Task: estimate the DFT (r2SCAN) result for intermetallic Y2TiAl (Pmma).
Answer: calculated band gap 0.0 eV

Q: What does r2SCAN+DMFT at 600 K with a fixed double counting give for intermetallic Zr4Mn7Be (P-3m1) (double counting: fixed, bands: r2scan, kelvin: 600)?
A: The magnetic ions' share of the states at the poorer edge of the gap by DMFT, taken as 0 if there is no gap or a wide band sets it is 0.00 %.

Q: What does DFT (r2SCAN) give for K3SrF5 (potassium strontium fluoride) (P4/nmm)?
A: The magnetic moment is 0.0 μB per atom.

Task: estimate the DFT (r2SCAN) result for Na2CuNiF6 (P21/c) (element: Na).
Answer: energy above rivals once emptied of Na 18 meV per atom

Task: estimate the G0W0@r2SCAN result for Ba3Nb2O8 (barium niobium oxide) (C2/c).
Answer: calculated excess of the least direct gap over the band gap by G0W0, before the exciton 0.01 eV

Q: What does optB86b-vdW give for KCuTe (potassium copper telluride) (P63/mmc)?
A: The formation energy is -0.6 eV per atom.

Task: estimate the DFT (r2SCAN) result for Ga6B (gallium boride) (R-3m).
Answer: magnetic moment 0.0 μB per atom

Task: estimate the r2SCAN+U+rVV10 result for Pb3TiO4 (Pmc21).
Answer: formation energy -1.8 eV per atom